DFT results

| compound | symmetry | functional | wavelength (dip in reflectance) [nm] | reflectance (dip in reflectance) [%] |
|---|---|---|---|---|
| AgNiP2Sr2 | P-6m2 | DFT-r2SCAN | 690 | 24 |
| TaAl7 | Fm-3m | DFT-r2SCAN | 420 | 60 |
| GaIrZn4 | C2/c | DFT-r2SCAN | 450 | 52 |
| AuPd3Zr2 | P4mm | DFT-r2SCAN | 670 | 35 |
| Hf2Ni2Pt | P4/mbm | DFT-r2SCAN | 450 | 43 |
| AgCa3In3Sn2 | P-62m | DFT-r2SCAN | 440 | 53 |
| AlAu2Ti | P4/mmm | DFT-r2SCAN | 720 | 50 |
| Al4Pd5Sc | P4/mmm | DFT-r2SCAN | 420 | 27 |
| ScSiZn | P6_3/mmc | DFT-r2SCAN | 400 | 45 |
| Al4NiZn | I4_1/amd | DFT-r2SCAN | 640 | 28 |
| Al4CoSi2Y2 | I4/mmm | DFT-r2SCAN | 480 | 42 |
| CdYZn | P-62m | DFT-r2SCAN | 400 | 42 |
| Al5Ru6Zr | Immm | DFT-r2SCAN | 570 | 35 |
| Fe2AlSi | P4/mmm | DFT-r2SCAN | 420 | 40 |
| SrMgPt | P-62m | DFT-r2SCAN | 420 | 38 |
| MgCu2Zn2 | R-3m | DFT-r2SCAN | 650 | 52 |
| BaRhAgSb2 | P4/nmm | r²SCAN+rVV10 | 520 | 29 |
| Hf3Y | P6_3/mmc | DFT-r2SCAN | 480 | 49 |
| MoFeP2 | P63/mmc | DFT-r2SCAN | 540 | 43 |
| CrTc5Ti4 | P4/mmm | DFT-r2SCAN | 560 | 54 |
| Ag2InSr | P6_3/mmc | DFT-r2SCAN | 570 | 48 |
| Fe6Ge6Sc | P6/mmm | DFT-r2SCAN | 450 | 45 |
| GaZn5Zr6 | Immm | DFT-r2SCAN | 420 | 50 |
| Cu2Sn | P4/nmm | DFT-r2SCAN | 550 | 57 |
| GePt4Si3Y2 | P-4m2 | DFT-r2SCAN | 480 | 35 |
| Fe4MoV5 | P4/mmm | DFT-r2SCAN | 670 | 53 |
| Y2Sc2Si2O | I4/mmm | DFT-r2SCAN | 400 | 35 |
| Ge2Hf3Ru3Si | P-62m | DFT-r2SCAN | 490 | 46 |
| CuRhSr2Zn6 | Fm-3m | DFT-r2SCAN | 570 | 42 |
| Cu4La5Mg | P4/mmm | DFT-r2SCAN | 560 | 51 |
| SnP4 | P21/c | DFT-r2SCAN | 460 | 43 |
| BaCd2F7 | I4/mmm | DFT-r2SCAN | 630 | 1 |